formula; system; functional; remark; result
splitting of the silicon model compound Si(OH)3-SiH2F at the Si-Si bond by HF in water; microsolvated by 3 extra waters, 1 mol/L etchant, associative route, not the most favorable path found; DLPNO-CCSD(T)/CBS//B3LYP-D4 plus ωB97M-V/SMD solvation; this method missed its lab check; overall free-energy barrier ΔG‡ (25 °C, largest climb from the reactants or any earlier minimum) 89.5 kJ mol⁻¹
aqueous Si(OH)3-H + H2O reaction (Si–H cleavage assisted by NH3); associative pathway, 3 additional explicit waters, etchant concentration 1 mol/L; r²SCAN-D4/SMD//B3LYP-D4; this method missed its lab check; "overall free-energy barrier ΔG‡ (25 °C, largest climb from the reactants or any earlier minimum) 63.0 kJ mol⁻¹; log10 k (Eyring, per bond, k in s⁻¹, 25 °C, 1 M etchant) 1.8"
Si–H oxidation in Si(SiH3)3–H (Si model cluster) by HO2⁻(aq); no additional explicit water molecules, 1 M etchant, stepwise oxidation; r²SCAN-D4/SMD//B3LYP-D4; "this method missed its lab check; B3LYP-D4 and ωB97M-V disagree, so the saddle may be misplaced; with so few waters the barrier may be far off"; "overall free-energy barrier ΔG‡ (25 °C, largest climb from the reactants or any earlier minimum) 23.8 kJ mol⁻¹; log10 k (Eyring, per bond, k in s⁻¹, 25 °C, 1 M etchant) 8.6"
Zr-O bond breaking by H3PO4(aq) in ZrO2 modeled as a Zr(OH)3-OZr(OH)3 cluster; +1 explicit H₂O, etchant 1 mol/L, metal coordinates the incoming group first; r²SCAN-D4/SMD//B3LYP-D4; "this method missed its lab check; the metal has fewer neighbors than in many solids, so may react far more easily than its film; the metal may hold too few waters; ωB97M-V's barriers on metals are below measured ones; forms with a further bridge, which can be much lower, were left out"; "activation free energy at 25 °C (largest rise from the reactants or any earlier minimum, on or off the pathway) 53.3 kJ mol⁻¹; log10 k (Eyring, per bond, k in s⁻¹, 25 °C, 1 M etchant) 3.5"
the aqueous cleavage of the Y-O bond of Y(OH)2(H2O)-OY(OH)2(H2O) (a cluster model of Y2O3) by HF with H3O⁺; 3 further explicit waters, etchant at 1 mol/L, its parts already together, a path on which the metal first binds the new group; ωB97M-V/C-PCM//B3LYP-D4; "this method missed its lab check; the metal has fewer neighbors than in many solids, so may react far more easily than its film; the metal may hold too few waters; ωB97M-V's barriers on metals are below measured ones; forms with a further bridge, which can be much lower, were left out"; "overall free-energy barrier ΔG‡ (25 °C, largest climb from the reactants or any earlier minimum) 55.3 kJ mol⁻¹; log10 of the Eyring rate constant per bond (s⁻¹) at 25 °C and 1 M preassociated etchant 3.1"
the aqueous cleavage of the W-O bond of WO2(OH)-OWO2OH (a cluster model of WO3) by H3PO4; 1 further explicit water, etchant at 1 mol/L, a path on which the metal first binds the new group; PBE0-D3(BJ)/SMD//B3LYP-D4; "this method missed its lab check; the metal has fewer neighbors than in many solids, so may react far more easily than its film; the metal may hold too few waters; ωB97M-V's barriers on metals are below measured ones; forms with a further bridge, which can be much lower, were left out"; "overall free-energy barrier ΔG‡ (25 °C, largest climb from the reactants or any earlier minimum) 35.5 kJ mol⁻¹; log10 k (Eyring, per bond, k in s⁻¹, 25 °C, 1 M etchant) 6.6"
Ge-O bond breaking by H2O in the water-solvated Ge(SiH3)3-OH cluster model of SiGe; 3 additional explicit water molecules, pure water, associative pathway, not the lowest one found; r²SCAN-D4/SMD//B3LYP-D4; this method missed its lab check; overall free-energy barrier ΔG‡ (25 °C, largest climb from the reactants or any earlier minimum) 101.7 kJ mol⁻¹
the aqueous cleavage of the Si-O bond of Si-OH at a corner of the cube Si8O12, whose other corners bear H (a cluster model of SiO2) by H3PO4; 3 further explicit waters, etchant at 1 mol/L, associative path; r²SCAN-D4/SMD//B3LYP-D4; "this method missed its lab check; a structure keeps a stray imaginary mode; the vibrations don't confirm a saddle"; "overall free-energy barrier ΔG‡ (25 °C, largest climb from the reactants or any earlier minimum) 72.0 kJ mol⁻¹; log10 k (Eyring, per bond, k in s⁻¹, 25 °C, 1 M etchant) 0.2"
Ge–Si bond cleavage in Ge(OH)3-SiH3 (SiGe cluster model) by OH⁻ and N(CH3)4⁺ in aqueous solution; microsolvated by 3 additional H2O, c(preassociated etchant) = 1 mol/L, associative path; LC-ωPBE-D3(BJ)/SMD//B3LYP-D4; "this method missed its lab check; ωB97M-V's barriers for Ge and SiGe are far above those from measured etch rates"; "overall free-energy barrier ΔG‡ (25 °C, largest climb from the reactants or any earlier minimum) 94.5 kJ mol⁻¹; log10 of the Eyring rate constant per bond (s⁻¹) at 25 °C and 1 M preassociated etchant -3.8"
the aqueous oxidation of the Si-Si bond of SiH-Si at a corner of a ten-atom cage cut from silicon and capped with H, as on a (111) face (a cluster model of silicon) by ClO⁻; 3 further explicit waters, etchant at 1 mol/L, multistep oxidation; PBE0-D3(BJ)/SMD//B3LYP-D4; "this method missed its lab check; only the oxidant's O transfer was searched, and its Cl transfer may be much faster"; "overall free-energy barrier ΔG‡ (25 °C, largest climb from the reactants or any earlier minimum) 52.6 kJ mol⁻¹; log10 k (Eyring, per bond, k in s⁻¹, 25 °C, 1 M etchant) 3.6"
aqueous cleavage of the Si-N bond of SiCl(OH)2-NHSiH3 (a cluster model of nitride with leftover Cl) by OH⁻ with N(CH3)4⁺; microsolvated by 3 additional H2O, c(preassociated etchant) = 1 mol/L, competing associative path, not the lowest path found; PBE0-D3(BJ)/SMD//B3LYP-D4; "this method missed its lab check; ωB97M-V's Si-N barriers are far below those from measured etch rates"; overall free-energy barrier ΔG‡ (25 °C, largest climb from the reactants or any earlier minimum) 70.4 kJ mol⁻¹
aqueous HF2⁻ etch step that cleaves the Si-H bond of SiH(NH2)2-H (a cluster representing H-rich nitride or polysilazane); microsolvated by 3 extra waters, 1 mol/L etchant, associative route, not the most favorable path found; LC-ωPBE-D3(BJ)/SMD//B3LYP-D4; this method missed its lab check; overall free-energy barrier ΔG‡ (25 °C, largest climb from the reactants or any earlier minimum) 98.3 kJ mol⁻¹
Si–O bond-breaking reaction of the HF2⁻ anion with the tin silicate cluster SiF3-OSn(OH)3 in water; microsolvated by 3 extra waters, 1 mol/L etchant, associative route, not the most favorable path found; ωB97M-V/C-PCM//B3LYP-D4; "this method missed its lab check; the metal has fewer neighbors than in many solids, so may react far more easily than its film; the metal may hold too few waters; forms with a further bridge, which can be much lower, were left out"; overall free-energy barrier ΔG‡ (25 °C, largest climb from the reactants or any earlier minimum) 45.8 kJ mol⁻¹
Si-H bond breaking by aqueous HF2⁻ etchant on silicon (Si(SiH3)3-H cluster model); no added explicit waters, c(etchant) = 1 mol dm⁻³, via an associative pathway; ωB97M-V/C-PCM//B3LYP-D4; "this method missed its lab check; with so few waters the barrier may be far off"; "overall free-energy barrier ΔG‡ (25 °C, largest climb from the reactants or any earlier minimum) 76.4 kJ mol⁻¹; log10 k (Eyring, per bond, k in s⁻¹, 25 °C, 1 M etchant) -0.6"
silicon–oxygen bond rupture by HF2⁻ together with NH4⁺ in water for the Si(CH3)2(OH)–OSiH3 cluster representing a low-k organosilicate; microsolvated by 3 additional H2O, c(preassociated etchant) = 1 mol/L, associative path; ωB97M-V/C-PCM//B3LYP-D4; this method missed its lab check; "overall free-energy barrier ΔG‡ (25 °C, largest climb from the reactants or any earlier minimum) 76.1 kJ mol⁻¹; log10 of the Eyring rate constant per bond (s⁻¹) at 25 °C and 1 M preassociated etchant -0.5"
the aqueous cleavage of the Ge-Ge bond of GeH(GeH3)(OH)-GeH3 (a cluster model of germanium) by acid hydrolysis with H3O⁺; 3 further explicit waters, etchant at 1 mol/L, direct path with no adduct; PBE0-D3(BJ)/SMD//B3LYP-D4; "this method missed its lab check; probably too high, as the hydronium must stay beside the bond; ωB97M-V's barriers for Ge and SiGe are far above those from measured etch rates"; "overall free-energy barrier ΔG‡ (25 °C, largest climb from the reactants or any earlier minimum) 168.3 kJ mol⁻¹; log10 k (Eyring, per bond, k in s⁻¹, 25 °C, 1 M etchant) -16.7"
Hf-O bond breaking by HF(aq) in HfO2 modeled as a Hf(OH)3-OHf(OH)3 cluster; 1 M etchant, 2 extra explicit solvent waters, competing path to the lowest found, bond from metal to incoming group forms first; ωB97M-V/C-PCM//B3LYP-D4; "this method missed its lab check; the metal has fewer neighbors than in many solids, so may react far more easily than its film; the metal may hold too few waters; ωB97M-V's barriers on metals are below measured ones; forms with a further bridge, which can be much lower, were left out"; overall free-energy barrier ΔG‡ (25 °C, largest climb from the reactants or any earlier minimum) 79.6 kJ mol⁻¹
aqueous-phase reaction of H2O with Ge(OH)F2-GeH3 (Ge cluster model) that breaks the Ge-Ge bond; associative pathway in pure water, 3 extra explicit H2O; ωB97M-V/C-PCM//B3LYP-D4; "this method missed its lab check; ωB97M-V's barriers for Ge and SiGe are far above those from measured etch rates"; "overall free-energy barrier ΔG‡ (25 °C, largest climb from the reactants or any earlier minimum) 185.5 kJ mol⁻¹; log10 of the pseudo-first-order Eyring rate constant per bond in s⁻¹ at 25 °C in pure water -19.7"
Si–Si bond cleavage by water in the Si cluster model Si(SiH3)F2-SiH3 in the aqueous phase; 6 additional explicit water molecules, pure water, associative pathway, not the lowest one found; r²SCAN-D4/SMD//B3LYP-D4; this method missed its lab check; overall free-energy barrier ΔG‡ (25 °C, largest climb from the reactants or any earlier minimum) 66.3 kJ mol⁻¹
aqueous cleavage of the Si-O bond of SiF-O at a corner of the prism Si6O9, on the edge between its two triangles, whose other corners bear H (a cluster model of SiO2) by F⁻; microsolvated by 3 extra waters, 1 mol/L etchant, associative route, not the most favorable path found; r²SCAN-D4/SMD//B3LYP-D4; this method missed its lab check; overall free-energy barrier ΔG‡ (25 °C, largest climb from the reactants or any earlier minimum) 47.0 kJ mol⁻¹
H3PO4-promoted Si–N hydrolysis of the silicon nitride model cluster Si(NH2)2F-NH2 in water; associative pathway, 3 additional explicit waters, etchant concentration 1 mol/L; ωB97M-V/C-PCM//B3LYP-D4; "this method missed its lab check; another of the molecules may react from a side branch more easily; ωB97M-V's Si-N barriers are far below those from measured etch rates"; "overall free-energy barrier ΔG‡ (25 °C, largest climb from the reactants or any earlier minimum) 56.5 kJ mol⁻¹; log10 k (Eyring, per bond, k in s⁻¹, 25 °C, 1 M etchant) 2.9"
aqueous F⁻-assisted H2O2 oxidation of the Si-H bond of Si(GeH3)3-H, a cluster model for SiGe; stepwise oxidation, alternative to the lowest path found, 3 added explicit waters, 1 M preassembled etchant; ωB97M-V/SMD//B3LYP-D4; this method missed its lab check; overall free-energy barrier ΔG‡ (25 °C, largest climb from the reactants or any earlier minimum) 135.0 kJ mol⁻¹
the aqueous cleavage of the Si-C bond of SiF3-CH2NH2 (a cluster model of a low-k film, as made or after a plasma) by water; 3 further explicit waters, in pure water, associative path; r²SCAN-D4/SMD//B3LYP-D4; this method missed its lab check; "overall free-energy barrier ΔG‡ (25 °C, largest climb from the reactants or any earlier minimum) 123.9 kJ mol⁻¹; log10 of the pseudo-first-order Eyring rate constant per bond in s⁻¹ at 25 °C in pure water -8.9"
Si-H bond cleavage in SiH(SiH3)2-H (Si cluster model) by aqueous HF; 1 explicit waters beyond the reactants, c(etchant) = 1 mol/L, direct, no adduct; ωB97M-V/SMD//B3LYP-D4; this method missed its lab check; "overall free-energy barrier ΔG‡ (25 °C, largest climb from the reactants or any earlier minimum) 146.5 kJ mol⁻¹; log10 k (Eyring, per bond, k in s⁻¹, 25 °C, 1 M etchant) -12.9; log k2 (Eyring, per bond, k2 in M⁻¹ s⁻¹, 25 °C, infinite dilution) -12.9"